Computed values

V_O–2F complex near the interface of a-La₂O₃ on a-SiO₂, 1.8 Å into the amorphous La2O3 from interface 1 by r²SCAN (remark: one site in one model; the defect moves or rebonds away from this site; a lower structure may be missing; includes a wider rearrangement of the stack; not checked against measurements) => Eb (positive = bound) vs. 2 isolated interstitial F atoms 5.2 Å into a-La₂O₃, EF at the VBM of a-La₂O₃ 1.77 eV, binding energy relative to 2 separated F interstitials 5.2 Å deep in amorphous La₂O₃ (positive for binding), with the Fermi level at the a-La₂O₃ midgap 0.13 eV
interstitial H in amorphous In-Hf-O with an In/Hf atomic ratio of 5/1, 155-atom sample no. 6 by HSE (remark: a learned potential made the glass; not checked against measurements; the RPA puts such levels lower in energy) => charge transition level ε(+1/-1) below the CBM using the lowest-energy site of each charge state (-1 state restricted to the hydride) -1.14 eV, energy of the conduction band minimum relative to the (+1/-1) transition level, between each charge state's most favourable site -0.77 eV
2H-WSe₂, Re_{W}, net spin 0 μB at charge +1 and 1 μB at charge 0 by r²SCAN (remark: such energies were too low in their lab check) => vertical optical ionization energy, electron to the conduction band, initial charge state 0 0.37 eV, vertical PL energy, valence band hole captured by the defect at q = 0 0.70 eV
ZrAl₃ in I4/mmm, freestanding 2.8 nm thick membrane with (001) surface orientation, made, D023 structure, 19 atomic layers, both faces Al-terminated and cut 2.14 Å above the next Al/Zr layer by RPBE on rescaled r2SCAN geometries (remark: this method missed its lab check on elements' work functions) => WF 4.10 eV
cubic Y2O3 in Ia-3, F on O's site next to Ge on Y's site, charge -1, spin 1/2, on the Y site with 6 O at a mean 2.28 Å, about C1 symmetry, nucleus: O with 3 Y at 2.18 to 2.20 Å, 3.18 Å from the atom with the most spin by DD-PBE0 on HSE06 geometries => ¹⁷O A_iso -11.3 MHz, ¹⁷O dipolar hyperfine coupling T (A∥ = a_iso + 2T) -2.69 MHz, electric quadrupole interaction constant eQV_zz/h of O-17 0.77 MHz, local spin population from Voronoi analysis 0.026 electrons
the gas-phase protolysis SiBr2(NH2)2 + NH3 → SiBr(NH2)3 + HBr by ωB97X-D3(BJ) => d(Si–N) of the new bond in the first product 1.70 Å, MBO(Si–N) for the new bond in the first product 1.28, q_Si (Hirshfeld, product 1) 0.43 e, length of the newly formed H–Br bond in the second product 1.42 Å, H–Br Mayer bond order in the second product (new bond) 0.99
GaMe3 adsorbed on Ge(111), with one H on each top Ge atom, coverage 0.80 per nm², intact by r2SCAN+rVV10 => Bader charge on the adsorbate (net, positive for electron loss) -0.05 e, vacuum energy level shift on adsorption 0.19 eV
amorphous gallium zinc oxide with an atomic Ga:Zn ratio of 1:1, Ga atom (bonded to 4 O at 1.80 to 1.89 Å), defect-free, quenched sample 5 by HSE06 on r2SCAN geometries (remark: such values missed their lab check; a learned potential made the glass) => C_Q(⁷¹Ga) -19.4 MHz
SiH₂Cl₂ adsorbed on AlN(101̄0) carrying a single OH on every top-layer Al and a single H on every top-layer N, coverage 1.08 per nm², intact by r2SCAN+rVV10 (remark: the surface is metastable, as it has a lower form) => length of the shortest adsorbate-to-surface Si-O bond 1.72 Å, shortest O-H···Cl hydrogen bond length, from surface H to acceptor Cl 2.23 Å, largest Si-Cl bond length change, adsorbed minus free molecule 0.272 Å, largest Si-H bond length change, adsorbed minus free molecule -0.008 Å
monoclinic HfO₂(010) between platinum(111) electrodes, added O atom (bonded to 1 Pt at 2.00 Å and 2 Hf at 2.06 to 2.07 Å; 1.9 Å into the monoclinic HfO2(010) from the electrode's outer plane) at interstitial O (1.9 Å into the monoclinic HfO2(010) from the electrode's outer plane) in a stack by PBEsol ΔSCF on r2SCAN geometries (remark: atoms' shifts narrowly missed their lab check; one small model of the interface; the oxide's binding energies are probably too high) => O 1s core-electron binding energy (CEBE) from the Fermi level, with one-line calibration to experiment 529.65 eV
amorphous In-Ga-Zn oxide (In:Ga:Zn = 1:4:1), O atom (bonded to 1 In and 2 Ga; 2.70 Å from the defect) at an O vacancy holding one H (charge +1; as H on metal; the missing O was bonded to 3 Ga and 1 Zn; nearest metals Ga at 1.8 Å, Ga at 2.0 Å, Ga at 2.4 Å, Zn at 2.6 Å and Ga at 3.6 Å) by LAK on r2SCAN geometries (remark: such values missed their lab check; a learned potential made the glass) => ¹⁷O quadrupole coupling constant (C_Q) 5.24 MHz
InP, Au_{In}, charge +1, spin 3/2, about Td symmetry, nucleus: In with 4 P at 2.56 Å, 7.24 Å from the atom with the most spin, mean of 12 alike by r2SCAN on HSE06 geometries (remark: the ground state is unsure) => local spin population from Voronoi analysis 0.002 electrons